Si(111), with one H on each top Si atom, etch step OH(g) → OH (on its neighbour Si and a further Si), with the surface's Si-Si parted (the first reaction of OH• near the Si-Si back bond of (*Si)2Si(OH)2; once the site has reacted with 1 H2O), 1.15 nm² cell; HSE06-D3(BJ)//r2SCAN+rVV10 with a CCSD(T) cluster correction (remark: this method missed its lab check on barriers; a barrierless path may exist; a lower path may exist; another bond may react more easily; its electronic state is in doubt; semilocal DFT tends to lower or remove radicals' barriers); activation energy of the reverse reaction, measured from an intermediate: 0.07 eV
CHC(O)CHC(O)O/Pt(111); rev-vdW-DF2; shortest C–Pt bond length between adsorbate and surface: 2.06 angstrom; shortest O–Pt bond length between adsorbate and surface: 2.12 angstrom; C-H bond length of the adsorbed species: 1.10 angstrom; r_max(C–C), adsorbate-internal bonds: 1.51 angstrom; max. C-O bond length (adsorbate): 1.29 angstrom